r²SCAN gives a 2D sheet of rhombohedral lithium osmium chloride Li2OsCl6 [R-3, #148] (2 layers) a net magnetic moment of 0.22 μB per atom.
r²SCAN+rVV10 gives the (010) facet of monoclinic ordered Ga2Se1.5Te1.5 [Cm, #8] (6.1 Å film) an electron affinity of 4.02 eV.
r²SCAN+rVV10 predicts that a neutral Sb-on-Fe antisite defect in skutterudite Fe4BaSb12 (34-atom cell, from the pure elements) has a formation energy of 1.24 eV.
LDA+U predicts that the neutral O vacancy (site 4 of 4) in orthorhombic NpNaCO5 [Pmn21, #31] (32-atom cell) (remark: doubtful) has a calculated widest gap near the Fermi level of 2.632 eV.
SOGGA gives a Zr-on-In substitution in orthorhombic InZn2PN4 [Pmn21, #31] (1 in 4) (remark: doubtful: the moment doesn't fit the electron count, so bands are partly filled on this k-mesh) a net spin moment of the cell of 0.529 μB and a largest spin moment on one atom of 0.306 μB.
PET-OMat-S (machine-learned potential) predicts that a W-on-Ti substitution (site 2 of 2) in monoclinic titanium tantalum carbide TiTaC2 [P2/m, #10] (1 in 6) has a substitution energy of 2.08 eV.
HISS gives the (11-20) facet of rhombohedral magnesium cadmium mercury telluride MgCd2HgTe4 [R3m, #160] (11.5 Å film) an ionization potential of 5.94 eV.
r²SCAN gives tetragonal hafnium zirconium titanium nitride HfZrTi3N5 [I4mm, #107] a formation energy of -1.89 eV per atom.